Calculated properties

Sc4GePSe2 in P2/m, monoclinic | DFT-r2SCAN | elastic stiffness constant C46: 15.2 GPa
NaFe2(SO3)2(OH)·H2O in P-1 | r²SCAN+U+rVV10 | elastic stiffness constant C11: 122 GPa | elastic stiffness constant C12: 38.8 GPa | elastic stiffness constant C13: 35.8 GPa | elastic stiffness constant C22: 65.6 GPa | elastic stiffness constant C23: 38.3 GPa | elastic stiffness constant C33: 79.1 GPa